Simulation summary

[r2SCAN+rVV10] Cs2NiTe3 (P21/m): net spin moment = 0.00 μ_B/atom
[r²SCAN] MnFeSi2 (#4), (011) slab: surface energy σ = 1.83 J/m²
[r²SCAN] Zr2AgZn (#225): heat of formation = -0.11 eV/atom
[r2SCAN+rVV10] Cu3Ga4Se8 (I-4m2): ρ_calc = 5.51 g/cm3, energy relative to the most stable decomposition products = 8 meV per atom, E_coh = 3.64 eV/atom, N(EF) = 0.44 per eV per atom
[r²SCAN] ordered Zr2Se0.5S0.5 (#99): calculated band gap Eg = 0.00 eV
[r²SCAN] Ta9Sn2C6 (#8), non-spin-polarized: ρ_calc = 13.11 g/cm3, E_coh = 7.73 eV/atom, N(EF) = 0.381 per eV per atom
[r2SCAN+rVV10] SrNi (#194), non-spin-polarized: ρ_calc = 4.34 g/cm3, E_coh = 3.44 eV/atom, N(EF) = 0.95 per eV per atom
[RPBE] Rh3In5GaTe (#42): E_ads of CO (RPBE) = -1.39 eV
[PBEsol] Hf2Sb (#139), (114) slab: electron work function = 3.95 eV
[r²SCAN] TiV4W8Hg2 (P21/m) (remark: the magnetic order is undecided): maximum local moment m_max = 1.17 Bohr magnetons, μ0M = 0.00 T, absolute spin polarisation at the Fermi level = 0.00 %, energy gain of the FM state over the most stable alternative spin configuration = -4 meV per magnetic atom
[r²SCAN] Co2AlSi3 (#224): heat of formation = -0.37 eV/atom
[r2SCAN+rVV10] Zr2N2Te (#194), (10-10) slab: electron work function = 4.50 eV